Simulation summary

Task: estimate the MACE-MPA-0 (machine-learned potential) result for a neutral mercury-on-tellurium antisite (Hg_Te) (next to 1 Cd and 3 Hg) in ordered Cd0.5Hg0.5Se0.5Te0.5 (space group P3m1) (32-atom host supercell, chemical potentials taken from the elemental phases).
Answer: formation enthalpy 1.48 eV

Task: estimate the MACE-MPA-0 (machine-learned potential) result for a neutral copper-on-platinum antisite (Cu_Pt) (site 2 of 4) in intermetallic Pt9Cu2In (space group P4/mmm) (24-atom host supercell, chemical potentials taken from the elemental phases).
Answer: formation enthalpy -0.15 eV

Task: estimate the HSE06 hybrid DFT result for a neutral hydrogen interstitial defect (H_i) in intermetallic Sr2PtPd3 (space group R-3m) (24-atom host supercell, chemical potentials taken from the elemental phases) (remark: doubtful: it includes the strain energy of another functional's geometry).
Answer: formation enthalpy -0.03 eV

Task: estimate the DFT (PBEsol) result for a neutral Ag vacancy (site 3 of 5) in PdAu3Ag5Sn3 (space group P3m1) (48-atom cell, from the pure elements).
Answer: formation enthalpy 1.24 eV